Relaxed structures from a DFT study of the gas-phase protolysis Ru(C2H5)Cp(CO)2 + CH3CH(CH3)OH → Ru(CH3CH(CH3)O)Cp(CO)2 + C2H6

They can include metastable forms and fragments. Learned potentials proposed many of the starting structures.

An intermediate (12 C, 18 H, 3 O and 1 Ru atoms, singlet), relaxed in ωB97X-D3(BJ):
34
pbc="F F F"
Ru -1.222 0.629 0.709
C 1.115 1.311 1.572
H 0.499 2.208 1.703
H 1.438 0.984 2.572
C 2.29 1.564 0.634
H 2.89 0.655 0.491
H 1.941 1.884 -0.359
H 2.944 2.352 1.042
C -2.215 -0.374 2.424
H -1.78 -1.173 3.023
C -2.173 1.038 2.722
H -1.642 1.491 3.56
C -2.905 1.738 1.742
H -3.063 2.815 1.7
C -3.376 0.764 0.781
H -3.993 0.969 -0.093
C -2.988 -0.533 1.24
H -3.172 -1.47 0.717
C -0.561 -0.933 -0.439
O -1.19 -1.924 -0.747
C -0.977 1.688 -0.812
O -0.892 2.341 -1.753
C 0.865 -1.571 -3.154
H -0.229 -1.619 -3.24
H 1.298 -2.338 -3.816
H 1.207 -0.581 -3.498
C 1.298 -1.808 -1.713
H 0.91 -2.778 -1.369
C 2.805 -1.744 -1.526
H 3.075 -1.91 -0.472
H 3.193 -0.761 -1.836
H 3.299 -2.518 -2.136
O 0.739 -0.778 -0.864
H 0.57 0.383 1.198

An intermediate (12 C, 18 H, 3 O and 1 Ru atoms, singlet), relaxed in ωB97X-D3(BJ):
34
pbc="F F F"
Ru 1.29 0.716 0.301
C -1.23 -2.368 0.577
H -2.283 -2.406 0.25
H -1.186 -2.794 1.593
C -0.318 -3.122 -0.387
H -0.366 -2.7 -1.403
H 0.735 -3.07 -0.067
H -0.594 -4.187 -0.457
C 1.676 1.544 2.324
H 1.266 2.483 2.692
C 2.895 1.378 1.589
H 3.587 2.165 1.295
C 3.045 -0.02 1.315
H 3.884 -0.473 0.788
C 1.947 -0.728 1.923
H 1.786 -1.805 1.916
C 1.104 0.244 2.509
H 0.147 0.039 2.991
C 0.684 2.28 -0.7
O 0.748 3.243 -1.39
C 1.686 -0.208 -1.271
O 2.034 -0.817 -2.182
C -2.921 1.251 -0.506
H -3.116 2.017 0.259
H -3.78 1.217 -1.194
H -2.835 0.272 -0.009
C -1.649 1.57 -1.271
H -1.726 2.566 -1.739
C -1.304 0.531 -2.324
H -0.394 0.807 -2.877
H -1.153 -0.455 -1.858
H -2.126 0.449 -3.051
O -0.593 1.689 -0.285
H -0.937 -1.308 0.649
